DFT results

gaseous MoH2F4⁺, doublet, rearranged, cation of: tetrafluorodihydridomolybdenum / ωB97X-D3(BJ) / shortest d(Mo–H) 1.647 angstrom / shortest d(Mo–F) 1.765 angstrom
gaseous MoH5⁺, triplet, rearranged, cation of: molybdenum pentahydride / ωB97X-D3(BJ) / shortest d(Mo–H) 1.647 angstrom